Compound, Space group, System, Method, Remark, Result
amorphous oxide with a metal composition of In:Ga:Zn = 2:1:3, -, "H atom (neighbours Zn at 1.69 Å (which has 3 O), In at 1.96 Å (5 O); nearest O at 2.78 and 2.80 Å) at an O vacancy holding one H (charge +1; as H on metal; the missing O was bonded to 1 In, 1 Ga and 1 Zn; nearest metals Zn at 1.9 Å, In at 2.2 Å, In at 3.0 Å, Zn at 3.1 Å and Zn at 3.1 Å)", LAK on r2SCAN geometries, "such values missed their lab check, which had only other elements; a learned potential made the glass; includes a lasting rearrangement of the glass; the sign means little, as η is near 1", ²H C_Q 0.034 MHz; asymmetry ηQ of the quadrupole coupling tensor 0.98
beta-SiC, -, "point defect Pt_Si, total spin moment of 0 μB in the +2 charge state and 1 μB in the +1 charge state", HISS, the same atoms are lower as another defect; such values missed their lab check, "reorganisation energy λ for q = +2, starting at the q = +1 equilibrium geometry 0.30 eV; dimensionless Huang–Rhys coupling constant S for the defect relaxing in charge state +2 from its charge +1 geometry 5.2; ħω_eff, charge state q = +2, along the +2/+1 configuration coordinate 49 meV; reorganisation energy λ for q = +1, starting at the q = +2 equilibrium geometry 0.32 eV; dimensionless Huang–Rhys coupling constant S for the defect relaxing in charge state +1 from its charge +2 geometry 5.2; ħω_eff, charge state q = +1, along the +2/+1 configuration coordinate 52 meV"
[Pb(C2H3O2)(OH)(H2O)]⁰(aq), -, "roughly seesaw, singlet, ligand bound by 2 carboxyl O; ligand, in any protonation state: acetate", ωB97M-V/SMD//B3LYP-D4 with no outer waters, -, HOMO level -9.700 eV; energy of the lowest unoccupied molecular orbital (which may be diffuse) 0.766 eV; solvation free energy (continuum model) -122.8 kJ/mol; μ 6.19 D
α-cristobalite SiO2(101) surface with 4.9 single silanol groups per nm², -, "O atom (in a molecule with no bond to the surface; bonded to C and Si; accepting an H bond from O; one of 2 alike) of intact adsorbed SiHMe(OEt)2, adsorption density 0.61 nm⁻²", HSE06 ΔSCF on r2SCAN+rVV10 geometries, "its lab check passed, but had no case like this", "O 1s BE (vs. E_vac of the adsorbate-free surface, one-point calibration to experiment) 538.17 eV; O 1s chemical shift referenced to the substrate's own O 1s line 0.22 eV"
the aqueous oxidation of the Ge-Si bond of GeH2(OH)-SiH3 (a cluster model of SiGe) by H2SO5, -, "3 further explicit waters, etchant at 1 mol/L, its parts already together, multistep oxidation", ωB97M-V/SMD//B3LYP-D4, this method missed its lab check; the change with temperature is unreliable; ωB97M-V's barriers for Ge and SiGe are far above those from measured etch rates, "overall free-energy barrier ΔG‡ (80 °C, largest climb from the reactants or any earlier minimum) 93.6 kJ/mol; lg(k/s⁻¹) per bond from Eyring theory at 80 °C and c(preassociated etchant) = 1 mol/L -1.0; overall free-energy barrier ΔG‡ (130 °C, largest climb from the reactants or any earlier minimum) 103.4 kJ/mol; lg(k/s⁻¹) per bond from Eyring theory at 130 °C and c(preassociated etchant) = 1 mol/L -0.5"
substitutional Pt at a top-layer Al site of the Al-terminated NiAl(100) surface, -, -, BEEF-vdW on rescaled rev-vdW-DF2 geometries, the same calculation in rev-vdW-DF2 missed its lab check on pure metals; the clean slab may be magnetic, "ΔE_sub (Pt from Pt(s), Al to Al(s)) -0.88 eV"
intermetallic RuTi, Pm-3m, "(110) facet, 17.3 Å thick slab, relaxed (1×1) surface cell, cleaved between planes 2.17 Å apart, both surfaces terminated by Ru and Ti, Ru atom 0.15 Å below the topmost atom", r2SCAN, -, z − z_bulk (z along the outward surface normal) -0.15 Å; lateral atomic relaxation from the bulk-truncated position 0.00 Å; partial charge from Bader analysis -1.37 e; shortest Ru-Ti interatomic distance 2.516 Å
cubic BAs, F-43m, "point defect Cr_B, total spin moment of 3 μB in the 0 charge state and 4 μB in the -1 charge state", HISS, this method missed its lab check, acceptor level (0/1-) above Ev 1.18 eV; acceptor level (0/1-) below Ec 0.97 eV
hexagonal La2O3, -, "point defect Cr_La, total spin moment of 1 μB in the +4 charge state and 0 μB in the +3 charge state", DD-r2SCAN, an unsure charge correction; such values missed their lab check, "vertical optical emission energy, conduction band to defect, charge +4 before capture 4.02 eV"
Ni2Al3, P-3m1, "Os migration by the vacancy mechanism, on Ni's site, paired with a vacancy of Ni", PBEsol on r2SCAN geometries, the same calculation in r2SCAN missed its lab check, Ea for diffusion at constant cv 2.81 eV
B3-type Al0.67Sc0.33N with cation-site occupancies of 8.33% Zn and 8.33% Hf, -, "zero external stress, random alloy modelled by one Al24Sc16Hf4Zn4N48 SQS", r2SCAN, the same calculation in HSE06 missed its lab check, computed bandgap (counting any defect levels) 2.26 eV
"amorphous Si2N2O with 1.7 NH2, 3.4 OH and 3.4 NH per nm²", -, "etch step (*NH)2(*O)Si(OH) + HF(g) + NH3(g) → (*NH)2(*O)SiF + H2O(g) + NH3(g) (HF replacing OH, with NH3 as the proton's relay), at the Si that starts bonded to O at 1.62, O at 1.66, N at 1.70 and N at 1.73 Å, whose 1.62 Å bond breaks, 1.18 nm² cell", rev-vdW-DF2//r2SCAN+rVV10, "not checked against measurements; a proton is already shared or passed in the adsorbed state; one patch of a glass that a learned potential made; one site of one small amorphous model; the surface is metastable, as it has a lower form", total binding energy of the two coadsorbed reactants relative to the free molecules and surface (negative if bound) -1.79 eV
Cl-terminated Si(001)-(2×1), -, "reaction P(SiH3)3(g) + Cl* → P(SiH3)2* + SiH3Cl(g) (exchange with a surface group; the two bonds swap partners) at a surface Si atom, 2.36 nm² supercell", r2SCAN+rVV10, -, change in outward dipole moment per cell from the pre-reaction to the post-reaction surface (any gaseous product removed) 0.20 e Å
bromellite (BeO), -, "interstitial He diffusion, path: the lowest for long-range travel along one line, charge 0", r2SCAN, not checked against measurements, "lowest eigenvalue of the saddle-point elastic dipole tensor relative to the orientation-averaged ground state (positive for lattice expansion) -5.1 eV; middle eigenvalue of ΔP = P_saddle − ⟨P_ground state⟩, with ⟨ ⟩ the average over orientations (positive for lattice expansion) 7.1 eV; max. principal value of the migration dipole tensor, transition state minus orientational average of the ground state (> 0 for expansion) 7.1 eV"
reaction Ir(MeCp)(chd)* + H* → Ir(chd)* + MeCpH* on Ir(211) precovered with 5.5 H per nm², -, "1.82 nm² cell, MeCpH: 1-methylcyclopentadiene, chd: 1,3-cyclohexadiene", harmonic transition-state theory on optB88-vdW//rev-vdW-DF2, "the same calculation in rev-vdW-DF2 missed its lab check on clean surfaces' barriers; an adsorbate's ring lies on the surface, and has nearly left its metal; the barrier may be too low, as DFT didn't follow the whole path; a lower path may have been missed; may be too fast, as any rise to the separated fragments isn't counted", "common logarithm of the rate constant of the forward reaction in s⁻¹ per site, at 200 °C and unit coverages 6.5; common logarithm of the rate constant of the forward reaction in s⁻¹ per site, at 300 °C and unit coverages 7.7; common logarithm of the rate constant of the forward reaction in s⁻¹ per site, at 400 °C and unit coverages 8.6"
amorphous indium gallium oxide with an atomic In:Ga ratio of 1:2, -, "Ga atom (bonded to 4 O; to 5 O without the defect; 2.82 Å from the defect) at interstitial H (charge -1; as H on metal; nearest metals Ga at 1.6 Å, In at 2.1 Å, Ga at 2.8 Å, Ga at 2.8 Å and Ga at 2.8 Å)", r2SCAN, "not checked against measurements; a learned potential made the glass; usually not the lowest form at this charge; without the cell's charged background, about 0.2 eV higher per unit of positive charge; with the core hole its sign may differ", "Ga 1s binding energy shift in the initial-state approximation, relative to the Ga mean in the pristine film 0.03 eV; Ga 1s BE shift (initial state only, same atom, defective minus pristine) -0.10 eV"